DFT results

HfO2 (Pca21), F on O's site, on the 4a site with 3 Hf + 1 O neighbours at a mean 2.21 Å by r2SCAN with HSE06 band edges (remark: this method missed its lab check) -> highest stable charge 1 e, lowest stable charge -1 e
rutile GeO2, Ta_Ge defect by HSE (remark: a further charge may be stable; this method missed its lab check) -> highest stable charge 1 e, lowest stable charge 0.00 e
tetragonal BaO3Ti (#99), Cu_i defect by HSE (remark: the perfect host is probably unstable at 0 K; a further charge may be stable; a lower state may be missing; this method missed its lab check) -> highest stable charge 3 e, lowest stable charge 0.00 e
zinc blende boron arsenide, Cu at the B position by r2SCAN with HSE06 band edges (remark: a further charge may be stable; this method missed its lab check) -> highest stable charge 0.00 e, lowest stable charge -2 e